{"formula": "PbSb2Te4", "case": "two-dimensional structure", "xc": "DFT-PBE", "electron affinity [eV]": 4.29}
{"formula": "WTe2", "case": "sheet, two layers, parallel, Te over Te", "xc": "DFT-HSE06", "ionization potential [eV]": 5.01}
{"formula": "Ga4P3N", "sg": "Amm2, #38", "xc": "PET-OMAD-S (machine-learned potential)", "formation energy [eV/atom]": -0.30}
{"formula": "AlGaPSb", "sg": "Pm", "case": "1 + 1 superlattice", "xc": "PET-OMat-S (machine-learned potential)", "bulk modulus [GPa]": 57}
{"formula": "HfZrN2", "sg": "C2/m, #12", "xc": "WC", "formation energy [eV/atom]": -2.16}
{"formula": "EuSrAgAuAs2", "sg": "P3m1, #156", "case": "1 + 1 superlattice", "xc": "rSCAN", "remark": "doubtful: it includes the strain energy of another functional's geometry", "formation energy [eV/atom]": -0.97}
{"formula": "SrNaHg2", "sg": "Fm-3m, #225", "xc": "DFT-r2SCAN", "density of states within about 0.4 eV of the Fermi level [states/eV per atom]": 0.717}
{"formula": "Co3Pd", "sg": "Imm2, #44", "xc": "DFT-PBEsol", "lattice constant a [Å]": 2.565, "lattice constant b [Å]": 8.197, "lattice constant c [Å]": 4.400, "density [g/cm³]": 10.17, "mean distance to the nearest neighbour [Å]": 2.482, "mean distance from Pd to its 12 nearest neighbours [Å]": 2.546}
{"formula": "Co2Ni2SiGe3", "sg": "Pm, #6", "case": "1 + 1 superlattice", "xc": "PET-OMat-S (machine-learned potential)", "shear modulus (Hill average) [GPa]": 64.26, "Young's modulus (Hill average) [GPa]": 169.2, "highest zone-centre vibration of the computed cell [cm⁻¹]": 380.7}
{"formula": "InGaSeTe", "case": "sheet, two layers, turned 180°, Te over a hollow", "xc": "PBE+D3(BJ)", "remark": "doubtful", "electron affinity [eV]": 4.61}
{"formula": "CdF2 (cadmium fluoride)", "case": "two-dimensional structure, two layers, parallel, F over a deeper F", "xc": "DFT (LDA)", "ionization potential [eV]": 9.16}
{"formula": "Bi2S3 (bismuth sulfide)", "case": "two-dimensional structure", "xc": "rev-vdW-DF2", "ionization potential [eV]": 6.61}